Computed values

an added V atom in a-Ru37Ta37N26 (initially placed in the largest voids and relaxed, averaged over sites) was studied in PBEsol on r²SCAN geometries (remark: the same calculation in r2SCAN missed its lab check; a learned potential made the glass; single hops understate the barrier to diffusion), where its E_m of the easiest single hop equals 1.60 eV and its E_sol at the saddle point of the easiest hop, referenced to bulk V equals 1.25 eV.

an Zn atom inserted into amorphous WSi2 (initially placed in the largest voids and relaxed, averaged over sites) was studied in DFT-r2SCAN (remark: this method missed its lab check; a learned potential made the glass; some hops end in hardly any well; the glass settled further at some sites; other atoms move most in some hops; single hops understate the barrier to diffusion), where its E_m of the easiest single hop equals 0.99 eV and its E_sol at the saddle point of the easiest hop, referenced to bulk Zn equals 1.22 eV.

an Mg atom inserted into amorphous W39Si23N38 (initially placed in the largest voids and relaxed, averaged over sites) was studied in PBEsol on r²SCAN geometries (remark: the same calculation in r2SCAN missed its lab check; a learned potential made the glass; the glass settled further at some sites; a lower path may be missing; single hops understate the barrier to diffusion), where its E_m of the easiest single hop equals 1.95 eV and its E_sol at the saddle point of the easiest hop, referenced to bulk Mg equals 0.73 eV.

an Sb atom inserted into amorphous W36Si14N50 (initially placed in the largest voids and relaxed, averaged over sites) was studied in DFT-r2SCAN (remark: this method missed its lab check; a learned potential made the glass; some hops end in hardly any well; other atoms move most in some hops; the glass settled further at some sites; single hops understate the barrier to diffusion), where its E_m of the easiest single hop equals 2.09 eV and its E_sol at the saddle point of the easiest hop, referenced to bulk Sb equals 3.44 eV.

Within DFT-r2SCAN, an P atom inserted into amorphous Ru50Ta50 (initially placed in the largest voids and relaxed, averaged over sites) (remark: this method missed its lab check; a learned potential made the glass; single hops understate the barrier to diffusion) is found to have an E_m of the easiest single hop of 1.13 eV.

an Li atom inserted into amorphous Ir45Ta55 (initially placed in the largest voids and relaxed, averaged over sites) was studied in PBEsol on r²SCAN geometries (remark: the same calculation in r2SCAN missed its lab check; a learned potential made the glass; some hops end in hardly any well; single hops understate the barrier to diffusion), where its E_m of the easiest single hop equals 1.37 eV.

an extra Zn atom in amorphous TaB2 (relaxed from the largest voids, mean over sites) was studied in PBEsol on r²SCAN geometries (remark: the same calculation in r2SCAN missed its lab check; a learned potential made the glass; other atoms move most in some hops; single hops understate the barrier to diffusion), where its E_m of the easiest single hop equals 1.72 eV and its E_sol at the saddle point of the easiest hop, referenced to bulk Zn equals 2.81 eV.

an extra Si atom in amorphous Ta40W35Si25 (relaxed from the largest voids, mean over sites) was studied in DFT-r2SCAN (remark: this method missed its lab check; a learned potential made the glass; the glass settled further at some sites; single hops understate the barrier to diffusion), where its E_m of the easiest single hop equals 1.12 eV and its E_sol at the saddle point of the easiest hop, referenced to bulk Si equals 1.20 eV.

an Au atom inserted into amorphous MoN (initially placed in the largest voids and relaxed, averaged over sites) was studied in RPBE on r²SCAN geometries (remark: the same calculation in r2SCAN missed its lab check; a learned potential made the glass; other atoms move most in some hops; single hops understate the barrier to diffusion), where its E_m of the easiest single hop equals 1.76 eV and its E_sol at the saddle point of the easiest hop, referenced to bulk Au equals 3.69 eV.

an Li atom inserted into amorphous W50Si20N30 (initially placed in the largest voids and relaxed, averaged over sites) was studied in PBEsol on r²SCAN geometries (remark: the same calculation in r2SCAN missed its lab check; a learned potential made the glass; single hops understate the barrier to diffusion), where its E_m of the easiest single hop equals 1.62 eV and its E_sol at the saddle point of the easiest hop, referenced to bulk Li equals 1.01 eV.

an Hf atom inserted into amorphous Ta75Si25 (initially placed in the largest voids and relaxed, averaged over sites) was studied in DFT-r2SCAN (remark: this method missed its lab check; a learned potential made the glass; single hops understate the barrier to diffusion), where its E_m of the easiest single hop equals 1.73 eV and its E_sol at the saddle point of the easiest hop, referenced to bulk Hf equals 3.44 eV.

an Pd atom inserted into amorphous Ru50Zr50 (initially placed in the largest voids and relaxed, averaged over sites) was studied in PBEsol on r²SCAN geometries (remark: the same calculation in r2SCAN missed its lab check; a learned potential made the glass; single hops understate the barrier to diffusion), where its E_m of the easiest single hop equals 1.11 eV.